A (001)-oriented surface of InTi2W (P4/mmm, #123) was studied in RPBE, where its RPBE adsorption energy of CO equals -2.825 eV. Within r2SCAN+rVV10, BrNi2Te4 (Cmcm, #63) (remark: the magnetic order is undecided) is found to have a magnetic moment of 0.1 μB per atom. A (112)-oriented surface of GeSi2Ta5 (I4/mcm, #140) was studied in DFT-r2SCAN, where its γ_surf equals 2.3 J m-2. Within r2SCAN+U, MgCr2O4 (magnesium chromite) (Fd-3m, #227) is found to have a bulk modulus B_0 of 187 GPa. Measurements on MgCr2O4 (Fd-3m) find a bulk modulus of 189 GPa (spinel). Be2MgSe3 (Cc, #9) was studied in DD-RSH-CAM with spin-orbit coupling, where its calculated bandgap equals 4.0 eV. Cu7In8NaTe16 (I-4, #82) was studied in HSEsol, where its crystal density equals 5.89 g/cm^3 and its signed distance to the hull of all other phases (positive above) equals 17 meV per atom. CaN2Nb (I4_1/amd, #141) was studied in DFT-r2SCAN, where its calculated bandgap equals 0.0 eV. Within DFT-r2SCAN, a dilute In solute in MgSi23 (Pm-3n) is found to have a solution energy of In of -0.20 eV, an In solution enthalpy at saturation of -0.20 eV and a lattice volume change per dissolved indium atom of 2.8 Å3. A (100)-oriented surface of GeSe3Y4 (I4/mmm, #139) was studied in DFT-r2SCAN, where its γ_surf equals 0.7 J m-2. Al14Ba12O33 (I-4, #82) was studied in DFT-r2SCAN, where its crystal density equals 4.18 g/cm^3, its signed distance to the hull of all other phases (positive above) equals 47 meV per atom and its cohesive energy E_c equals 6.06 eV atom⁻¹. Within DFT-r2SCAN, beta1-NiZn is found to have a bulk modulus B_0 of 171 GPa. A (103)-oriented surface of Al5LaNi2 (Immm, #71) was studied in the study of adsorption in HSE06 (starting from r2SCAN's structures), where its COOH adsorption energy (HSE06) equals -1.58 eV, its COOH adsorption energy minus HCOO adsorption energy with the HSE06 hybrid functional equals 0.974 eV and its HCOO adsorption energy (HSE06) equals -2.55 eV. Within the study of adsorption in HSE06 (starting from r2SCAN's structures), a (111)-oriented surface of AsNiRh (P4/nmm, #129) is found to have a hybrid-DFT (HSE06) adsorption energy for *O of 1.06 eV, a hybrid-DFT (HSE06) adsorption energy for *N of 0.69 eV and a difference in adsorption energies (N minus O) at the HSE06 level of -0.374 eV. ReTiW2 (Immm, #71) was studied in DFT-r2SCAN, where its volume per atom equals 16 A^3/atom. Within r2SCAN+rVV10, LiSn15Te16 (Im-3m, #229) (treated as non-magnetic) is found to have a crystal density of 6.38 g/cm^3, a cohesive energy E_c of 3.25 eV atom⁻¹ and a DOS at the Fermi level of 0.235 per eV per atom. Within DFT-r2SCAN, La2CCl (R-3m) is found to have a crystal density of 5.70 g/cm^3, a signed distance to the hull of all other phases (positive above) of -39 meV per atom, a cohesive energy E_c of 5.46 eV atom⁻¹ and a DOS at the Fermi level of 0.41 per eV per atom. Within DFT-r2SCAN, CuNb5 (P4/mmm, #123) is found to have a bulk modulus B_0 of 174 GPa. A (201)-oriented surface of BaGaPt (P2_13, #198) was studied in DFT-r2SCAN, where its work function φ equals 2.9 eV. Within DFT-r2SCAN, a (11-20)-oriented surface of CGa3N3Si (P3m1, #156) is found to have a γ_surf of 2.1 J m-2. Within DFT-HSE06, delafossite CuO2Pr (remark: 4f levels left out) is found to have a calculated bandgap of 3.7 eV. Within r2SCAN+rVV10, LiPdSn2 (Fm-3m) is found to have a shear modulus of elasticity of 7 GPa and a Young modulus of 20 GPa. Within DFT-r2SCAN, Al2Ga4O9 (C2/m, #12) is found to have a calculated bandgap of 3.6 eV. Within DFT-HSE06, ordered Bi2Te2.5S0.5 (R-3m, #166) is found to have a calculated bandgap of 0.6 eV. monoclinic silicon arsenide was studied in optB86b-vdW, where its formation energy from the elements equals -0.1 eV atom⁻¹.